Simulation summary

CuNa5O2Te (P4/mmm, tetragonal), iodine substitutional on tellurium, 1/4 substitution / DFT (r2SCAN) / lattice constant a 4.704 Å / lattice constant c 8.270 Å / mean distance from the doped site to its 12 nearest neighbours 3.377 Å / change in volume per atom -0.393 %